Calculated properties

| crystal | system | functional | remark | result |
|---|---|---|---|---|
| oxygen interstitial close to the amorphous HfO2/amorphous SiO2 interface | 1.8 Å into the amorphous HfO2 from interface 2, bonded to 4 Hf at charge +2, bonded to 2 Hf + 1 Si at charge -2 | HISS | one site in one model; includes a wider rearrangement of the stack; the defect moves or rebonds away from this site; not converged with the cell's size; the same calculation in HSE06 missed its lab check | thermodynamic transition level ε(+2/0) relative to the valence band maximum of amorphous HfO2 1.77 eV |
| hydrogen interstitial close to the amorphous HfO2/amorphous Al2O3 interface | 2.3 Å from interface 2 in a-HfO2, bonded to 1 O for q = +1 and to 2 Hf for q = -1 | DFT-HSE06 | one site in one model; its depth differs with its charge; this method missed its lab check | thermodynamic transition level ε(+1/-1) relative to the valence band maximum of amorphous HfO2 3.78 eV; separation between the amorphous HfO2 conduction-band edge and the +1/-1 trap level, EC − Et 1.77 eV; thermodynamic transition level ε(+1/-1) relative to the valence band maximum of amorphous Al2O3 3.53 eV; separation between the amorphous Al2O3 conduction-band edge and the +1/-1 trap level, EC − Et 1.91 eV |